Computed values

GGA-PBEsol gives Ba3As2S8 (P-3m1) a mean electron effective mass of 0.34 electron masses.
HSE06 hybrid DFT predicts that TlBa2O3F (P4/nmm) has a theoretical smallest direct gap of 2.759 eV.
GGA-PBEsol predicts that zinc-blende MgTe ((110) biaxial strain, ε = +0.5%) has an energy relative to the unstrained cell of 0.277 meV/atom and a mean in-plane stress, positive in tension of 0.281 GPa.
HSE06 hybrid DFT gives Ir5InAl4 (P4/mmm) (remark: without LO-TO splitting) a highest zone-center phonon frequency of 462 cm⁻¹.
DFT-LDA predicts that Sr2Ir (C2/m) has a transverse speed of sound in a polycrystal of 1.495 km/s and an elastic Debye temperature of 162.2 K.
GGA-PBEsol gives In4AgCuAu2Te8 (Amm2) ((001) biaxial strain, ε = +2%) a volume of 32.1 Å³ per atom.
r2SCAN meta-GGA gives MnCdSi (P4/nmm) a volume of 16.1 Å³ per atom.
r2SCAN meta-GGA predicts that CdAg2GeSSe3 (Aem2) has a formation energy of -0.38 eV per atom.
r2SCAN meta-GGA gives Ga2InP2Sb (Imm2) a lattice constant a of 4.078 Å, a lattice constant b of 12.41 Å, a lattice constant c of 5.818 Å, a density of 4.941 g/cm³, a mean distance to the nearest neighbour of 2.444 Å and a shortest distance from Sb to its first shell of neighbours of 2.638 Å.
r2SCAN meta-GGA predicts that IrCuAg2Co2 (C2/m) has a net magnetic moment of 0.81 μB per atom.
vdW-DF3-opt1 predicts that ordered Mg0.8Hg0.2S (R-3m) (remark: doubtful: it includes the strain energy of another functional's geometry) has a formation energy of -1.30 eV per atom.
OFR2 predicts that Pt2V2Se5Te3 (P3m1) has a spin polarisation near the Fermi level of 64.45 % and a largest spin moment on one atom of 1.611 μB.
vdW-DF-cx predicts that a 2D slab of ordered GeSe0.5Te0.5 (remark: doubtful) has an electron affinity of 3.61 eV.
PBE0-1/3 gives C3H6O (P2_1/c) (at 6 GPa) a theoretical smallest direct gap of 6.863 eV.
PET-OMat-S (machine-learned potential) predicts that Pd2Hf5 (I4/mmm) has a formation energy of -0.32 eV per atom.
HSE03 predicts that Sc3As2Se (P-3m1) has a density of states within about 0.2 eV of the Fermi level of 0.248 states/eV per atom.
MACE-MPA-0 (machine-learned potential) gives Au8Ti (I4/mmm) a formation energy of -0.13 eV per atom.
GGA-PBEsol gives SnHg3S4 (P-43m) (remark: doubtful) a mean electronic relative permittivity of 10.44 and a long-wavelength refractive index (mean over directions) of 3.230.
HSE06 hybrid DFT predicts that CaSnO3 (R-3) (remark: doubtful) has a hole mass (harmonic mean over directions) of 2.175 m_e.
GGA-PBEsol predicts that Ru2TaZr (P4/mmm) (+2.4% [100] uniaxial strain) has a volume of 16.2 Å³ per atom.
r2SCAN meta-GGA predicts that RuGe2 (P4/mmm) (using the RuSi2 cell parameters) (remark: doubtful) has a mean Fermi velocity of 4.106 10⁵ m/s.
SOGGA predicts that CdLaPS (R-3m) (sheared by +5.4% between the [0001] and [1-100] axes) has a theoretical smallest direct gap of 0.865 eV.
WC gives cubic Laves phase Rh2Eu ((001) biaxial strain, ε = -2.4%) a net magnetic moment of 2.11 μB per atom.
GGA-PBEsol gives AlIn2P3 (Imm2) (using the In2AlAs3 cell parameters) a mean electron effective mass of 0.06 electron masses.